Computed values

With EV93, we obtain for BaCuAs in P63/mmc a mean density of states in a window of roughly ±0.4 eV centred on EF of 0.142 states/eV per atom.

With SOGGA11, we obtain for CoPt2W in Cmcm, No. 63 a mean density of states in a window of roughly ±0.4 eV centred on EF of 0.910 states/eV per atom, a spin polarization near EF of -12.07 % and a highest spin moment of any atom of 0.349 μ_B.

With PBEsol, we obtain for Co3NiCa2Sr2 in Pm, No. 6 (2 + 2 superlattice) a mean density of states in a window of roughly ±0.4 eV centred on EF of 1.049 states/eV per atom, a spin polarization near EF of -41.92 % and a highest spin moment of any atom of 0.941 μ_B.

With optPBE-vdW, we obtain for CsKAgF5 in Pmm2 (2 + 2 superlattice) a mean density of states in a window of roughly ±0.4 eV centred on EF of 0.440 states/eV per atom.

Calculations on ZrTaV4 in F-43m (1 + 1 superlattice) with vdW-DF2 yield a mean density of states in a window of roughly ±0.4 eV centred on EF of 1.744 states/eV per atom, a Hill-averaged shear modulus GH of 16.72 GPa, a Young's modulus E in the Hill approximation of 48.40 GPa, a max. Γ phonon freq. (computed cell) of 297.8 cm⁻¹, a Voigt-Reuss-Hill Poisson ratio ν_VRH of 0.448 and a longitudinal acoustic velocity (polycrystalline average) of 4.727 km s⁻¹.

Calculations on NbSeS in C2/m, No. 12 with rVV10 yield a mean density of states in a window of roughly ±0.4 eV centred on EF of 0.565 states/eV per atom.

With PBEsol, we obtain for TaV5 in P-3m1 a mean density of states in a window of roughly ±0.4 eV centred on EF of 1.574 states/eV per atom.

Calculations on GaAlPd2 in P4/mmm, No. 123 (3 + 3 superlattice) with r²SCAN yield a mean density of states in a window of roughly ±0.4 eV centred on EF of 0.327 states/eV per atom, a Hill-averaged shear modulus GH of 41.46 GPa, a Young's modulus E in the Hill approximation of 114.6 GPa, a Voigt-Reuss-Hill Poisson ratio ν_VRH of 0.382, a longitudinal acoustic velocity (polycrystalline average) of 4.930 km s⁻¹ and a transverse sound velocity vt of the polycrystalline aggregate of 2.154 km s⁻¹.